Calculated properties

LDA gives GeSi2N4 [Pm] a shortest Si–neighbor distance in the first coordination shell of 1.716 angstrom and a distance from Si to its farthest first-shell neighbor of 1.755 angstrom.